With PBEsol on rescaled r2SCAN geometries, we obtain for cleavage on the (100) plane of FeAl in Pm-3m (cut between atomic planes 1.42 Å apart, with Fe outermost on one side and Al on the other) (remark: not checked against measurements) a relaxed work of separation (both faces together, in the 1×1 cell) of 6.12 J/m², a rigid work of separation (both faces together, unrelaxed) of 6.38 J/m² and a peak traction (in rigid separation, estimated at r2SCAN's peak opening) of 36.5 GPa.
With CCSD(T)//ωB97X-D3(BJ), we obtain for gaseous BBr2I (name: dibromoiodoborane) (remark: not checked against measurements) a vertical electron affinity of 0.52 eV, an adiabatic electron affinity of 1.06 eV and an anion vertical detachment energy of 1.93 eV.
With r2SCAN+rVV10, we obtain for Pt_3 on Si(111) terminated with 1 ML CH3, counted as one CH3 per top Si atom (remark: this method missed its lab check; reactions weren't searched for, so a lower one may exist) an energy of a form that breaks surface bonds, relative to the lowest intact form of -3.10 eV.
With r2SCAN, we obtain for an H atom (neighbours Zn at 1.75 Å (which has 3 O), In at 1.90 Å (5 O); nearest O at 2.61 and 2.67 Å) at an O vacancy holding two H (charge 0; as two H on metals; the missing O was bonded to 2 In, 1 Ga and 1 Zn; nearest metals Ga at 2.0 Å, In at 2.4 Å, Zn at 2.4 Å, In at 2.5 Å and In at 3.2 Å) in amorphous In-Ga-Zn oxide (In:Ga:Zn = 4:1:1) (remark: such values missed their lab check, which had only other elements; a learned potential made the glass) a quadrupole coupling C_Q of ²H of 0.065 MHz and a field-gradient asymmetry η of 0.07.
With scalar-relativistic MP2, we obtain for a neutral Si atom interacting with a neutral Zn atom in vacuum (lowest state found, E(AB) − E(A) − E(B)) (remark: not checked against measurements) an interaction energy (0.5 Å apart) of 820.4 eV, an interaction energy (0.6 Å apart) of 481.0 eV, an interaction energy (0.7 Å apart) of 278.9 eV, an interaction energy (0.8 Å apart) of 161.6 eV, an interaction energy (0.9 Å apart) of 97.42 eV and an interaction energy (1 Å apart) of 61.41 eV.
With r2SCAN-D4/SMD//B3LYP-D4, we obtain for OH⁻ attack on the phosphosilicate glass (PSG) model cluster SiF3-OPO(OH)2 in water with rupture of the Si–O bond (extra explicit waters: 3, etchant: 1 M, mechanism: associative, path: alternative to the lowest found) (remark: this method missed its lab check) a Gibbs energy barrier at 25 °C (largest rise from the reactants or any minimum reached first) of 23.9 kJ/mol.
Calculations on the Ti(NH)Br* fragmentation step giving TiBr* + NH* on a TiN(100) slab with an N/Ti mixed termination with harmonic transition-state theory on RPBE//rev-vdW-DF2 (remark: the saddle has no imaginary mode on a rigid slab) yield a log10 of the forward rate constant in s⁻¹ (200 °C) of -13.6, a log10 of the forward rate constant in s⁻¹ (300 °C) of -9.0, a log10 of the forward rate constant in s⁻¹ (400 °C) of -5.8 and a log10 of the backward rate constant in s⁻¹ (300 °C, per site at unit coverages) of 10.0.
With RPBE//rev-vdW-DF2, we obtain for the reaction Al(CH3)2F* → Al(CH3)2* + F* on Al/Co-terminated CoAl(110) an activation barrier from the adsorbed reactant of 0.55 eV and an energy of the transition state relative to the gas-phase reactant of 0.08 eV.
Calculations on a single phosphorus atom substituted into the titanium lattice 2.2 Å beneath the (0001) face with RPBE on rescaled rev-vdW-DF2 geometries (remark: the same calculation in rev-vdW-DF2 missed its lab check on pure metals; magnetic, but relaxed without spin; run without spin, though it may be magnetic) yield a substitution energy (P taken from gaseous PH3 minus 3/2 H2, Ti returned to solid Ti) of -1.47 eV and a segregation energy (from the like site 4.5 Å deep, negative if this site is favored) of 0.15 eV.
Calculations on polar orthorhombic (Pca21) Hf0.5Zr0.5O2 with Y on 6.25% of the cation sites and compensating vacancies on 1.56% of the O sites ((111) thin film under -1% epitaxial strain, equal biaxial, one Hf15Zr15Y2O63 SQS supercell, single-domain, Cartesian 1 along the longest lattice vector of the polar cell, 3 along +P with fluorite as the zero of polarization) with PBEsol (remark: not checked against measurements) yield an elastic constant C11 of 381 GPa, an elastic constant C22 of 380 GPa, an elastic constant C33 of 374 GPa, an elastic constant C23 of 132 GPa, an elastic constant C13 of 128 GPa and an elastic constant C12 of 161 GPa.
Calculations on an unsupported 8-cation-layer (011) slab cleaved from ferroelectric o-ZrO2 (Pca21) (polar along c, added OH⁻/H⁺ ion pairs at 1 per 38 Å² cell, anion on the positive face and cation on the negative) with r2SCAN+rVV10 (remark: not checked against measurements) yield a spacing between cation layers 7 and 8 (counted from the polarization's positive face) of 1.619 Å.
With r2SCAN, we obtain for a Zn atom (bonded to 4 O; 3.90 Å from the defect) at an O vacancy (charge 0; the missing O was bonded to 1 In, 1 Ga and 2 Zn; nearest metals Ga at 1.5 Å, In at 1.9 Å, Zn at 2.2 Å, Zn at 2.5 Å and In at 3.5 Å) in a-InGaZnO4 cooled at a rate of 270 × 10¹² K/s (remark: such values missed their lab check; a learned potential made the glass) a quadrupole coupling C_Q of ⁶⁷Zn of 22.4 MHz and a field-gradient asymmetry η of 0.45.
With LAK on r2SCAN geometries, we obtain for an O atom (bonded to 1 In, 1 Ga and 1 Zn; 3.28 Å from the defect) at an O vacancy holding two H (charge +2; as one H on metal and a hydroxyl; the missing O was bonded to 3 In and 1 Zn; nearest metals Zn at 1.8 Å, In at 2.1 Å, In at 2.4 Å, In at 2.4 Å and Ga at 3.8 Å) in amorphous In-Ga-Zn oxide (In:Ga:Zn = 2:1:1) (remark: such values missed their lab check; a learned potential made the glass) a quadrupole coupling C_Q of ¹⁷O of 4.31 MHz.
Calculations on an O atom (bonded to 1 In and 3 Zn; 2.66 Å from the defect) at an O vacancy holding one H (charge -1; as H on metal; the missing O was bonded to 1 In and 3 Zn; nearest metals Zn at 1.5 Å, Zn at 1.7 Å, Zn at 1.8 Å, Zn at 2.6 Å and Zn at 2.9 Å) in amorphous In-Zn oxide (In:Zn = 1:3) with r2SCAN (remark: not checked against measurements; a learned potential made the glass; metals trap two of the electrons, and in HSE06 such forms are almost never as stable as charge +1; without the cell's charged background, about 0.2 eV higher per unit of positive charge; with the core hole its sign may differ) yield an initial-state O 1s binding-energy shift (relative to its element's mean in the defect-free film) of 0.01 eV and an initial-state O 1s binding-energy shift (relative to the same atom without the defect) of -0.22 eV.
Calculations on a Zn atom (bonded to 4 O; 3.99 Å from the defect) at interstitial H (charge -1; as a hydroxyl; nearest metals Zn at 2.5 Å, Ga at 2.5 Å, In at 2.6 Å, Zn at 2.6 Å and Zn at 2.9 Å) in amorphous oxide with a metal composition of In:Ga:Zn = 1:3:6 with r2SCAN (remark: such values missed their lab check; a learned potential made the glass; metals trap two of the electrons, and in HSE06 such forms are almost never as stable as charge +1; includes a lasting rearrangement of the glass) yield a quadrupole coupling C_Q of ⁶⁷Zn of -11.0 MHz and a field-gradient asymmetry η of 0.84.
With PBEsol on rescaled r2SCAN geometries, we obtain for a freestanding (100) thin film (t = 1.75 nm) of CoSi in P2_13 (32 atomic planes, Co/Si-terminated top and bottom, each cut 1.32 Å above the next Co/Si plane, 300 K, J ∥ higher-σ in-plane <100> axis) (remark: not checked against measurements; functionals differ widely on its moments) a ballistic conductance per width (Fermi level shifted by -0.2 eV) of 5.04 G₀/nm, a ballistic conductance per width (Fermi level shifted by -0.1 eV) of 4.83 G₀/nm, a ballistic conductance per width (Fermi level shifted by +0.1 eV) of 5.67 G₀/nm and a ballistic conductance per width (Fermi level shifted by +0.2 eV) of 6.38 G₀/nm.
With PBE0-D3(BJ)/SMD//B3LYP-D4, we obtain for the aqueous cleavage of the Si-Si bond of SiH2F-SiH3 (a cluster model of silicon) by HF2⁻ (3 further explicit waters, etchant at 1 mol/L, associative path) (remark: this method missed its lab check) a Gibbs energy of the reactant complex relative to the separated reactants (25 °C) of 25.5 kJ/mol, a Gibbs energy of the first intermediate relative to the separated reactants (adduct, 25 °C) of 13.1 kJ/mol, a Gibbs energy of the second transition state relative to the separated reactants (Si-Si breaks, 25 °C) of 70.5 kJ/mol, a Gibbs energy of the second intermediate relative to the separated reactants (with the bond broken and a new group on the center, 25 °C) of 65.9 kJ/mol, a Gibbs energy of the third intermediate relative to the separated reactants (with the bond broken and a new group on the center, 25 °C) of 50.5 kJ/mol and a Gibbs energy of the product complex relative to the separated reactants (25 °C) of -92.9 kJ/mol.
Calculations on P replacing Ga (P_{Ga}) in zinc blende GaAs (total magnetic moment 0 μB for q = +2 and 1 μB for q = +1) with HISS (remark: such barriers missed their lab check, and real ones can be far lower) yield a Marcus capture barrier (electron capture at charge +2) of 0.36 eV, a classical capture barrier from the configuration-coordinate curves (hole capture at charge +1) of 0.66 eV and a Marcus capture barrier (hole capture at charge +1) of 0.61 eV.
Calculations on O at the coincidence interface of Rh(111) with O-terminated α-quartz SiO2(0001) (areal solute density 1/0.81 nm⁻², commensurate 13:4 surface cells, θ = 13.9°, ε(SiO2) = -1.5%, -1.5%) with RPBE (remark: the same calculation in r2SCAN missed its lab check; an idealized interface, with no sites tried inside the SiO2; the fracture surfaces are metastable; the bare oxygen-rich face may have a lower form) yield a Rice-Wang change in the work of separation per solute atom (negative if embrittling) (solute on the Rh fracture surface) of -1.16 eV.
Calculations on HfI4 adsorbed on a full inhibitor layer of butanal (bound by butanal → C4H7O* + ½ H2; 4.0 per nm²), less one molecule per cell, on clean (110) surface of tungsten (1.48 nm² of surface per supercell) with rev-vdW-DF2//r2SCAN+rVV10 (remark: not checked against measurements) yield a molecular adsorption energy (negative if bound) of -1.59 eV.
With transition-state theory on CCSD(T)//PBE0-D3(BJ), we obtain for the gas-phase reaction PH2(OEt) → PH3 + MeCHO (remark: not checked against measurements) a log10 of the high-pressure rate constant in s⁻¹ (200 °C) of -23.1, a log10 of the high-pressure rate constant in s⁻¹ (300 °C) of -16.7 and a log10 of the high-pressure rate constant in s⁻¹ (400 °C) of -12.2.
Calculations on an anatase TiO2 supercell of 8 formula units with 1 La and 1 P substituting for Ti (most stable configuration found, fully relaxed cell, P1 symmetry) with r2SCAN+rVV10 (remark: not checked against measurements; the anatase cell is probably only metastable; the anatase cell is partly reconstructed) yield an effective coordination number of La of 6, a largest displacement of La from its ideal site of 0.49 Å, a mean bond length of P of 1.537 Å, a shortest bond of P of 1.515 Å, an effective coordination number of P of 4 and a largest displacement of P from its ideal site of 1.65 Å.
Calculations on 4H-SiC (P63mc) with Sb on 2.78% of the C sites (1.3×10²¹ cm⁻³) (periodic array of neutral dopants, site beside 4 Si (hexagonal), at the undoped r2SCAN lattice, site symmetry 3m, no spin-orbit coupling) with r2SCAN (remark: not checked against measurements; another form is close in energy, and other methods may prefer it) yield a Fermi level above the conduction band edge (undoped host with as many electrons in jellium) of 0.379 eV.
With r2SCAN+rVV10, we obtain for a shorted capacitor of wurtzite AlN (0001) between TiN(110) electrodes (8 cation planes thick, rock-salt TiN strained to fit the film, abrupt single-domain model) (remark: not checked against measurements; the electrode is strained by up to 6.0%) an out-of-plane polarization in the film's middle as a share of the bulk's of 97 %.